Simulation summary

r2SCAN predicts that Au1 N1 Nb2 V1 (P4/mmm) has a wavelength (dip in reflectance) of 700 nm and a reflectance (dip in reflectance) of 52 %.
r2SCAN predicts that Sr2Pd3InAs4 (P-4m2) has a wavelength (dip in reflectance) of 490 nm and a reflectance (dip in reflectance) of 33 %.
r2SCAN gives Sc2MnPdC (P4/mmm) a wavelength (dip in reflectance) of 480 nm and a reflectance (dip in reflectance) of 37 %.
r2SCAN predicts that Ca1 Ir1 Si1 (P4/nmm) has a wavelength (dip in reflectance) of 390 nm and a reflectance (dip in reflectance) of 30 %.